Simulation summary

Compound; Space group; Theory; Result
LiHf2Rh3; P-3m1; PBEsol; "D_calc 12.05 g cm⁻³; total density of states (TDOS) at EF 0.30 per eV per atom"
Pb4TeBr6; Cm; r2SCAN+rVV10; theoretical smallest direct gap 2.05 eV
Th(UO2)6(SO4)8; No. 202; r2SCAN; formation energy from the elements -2.31 eV atom⁻¹
ZrTi2S6; No. 162; r2SCAN+rVV10; net magnetization 0.00 Bohr magnetons per atom